| compound | symmetry | system | method | remark | result |
|---|---|---|---|---|---|
| NiAl | Pm-3m | niobium diffusion by exchange with a vacancy, on Ni's site, paired with a vacancy of Ni | PBEsol on r²SCAN geometries | not checked against measurements; an upper bound; activation energies built on it missed their lab check | migration barrier (in all three dimensions) 2.67 eV; top of the highest hop in which the guest moves (above the lowest guest-vacancy pair) 1.58 eV |
| Nb4N3 | I4/mmm | scandium diffusion by exchange with a vacancy, on Nb's site, paired with a vacancy of Nb | r²SCAN | not checked against measurements; activation energies built on it missed their lab check | migration barrier (within the (001) plane) 3.77 eV; upper bound on the migration barrier (in all three dimensions) 4.53 eV; top of the highest hop in which the guest moves (above the lowest guest-vacancy pair) 3.77 eV |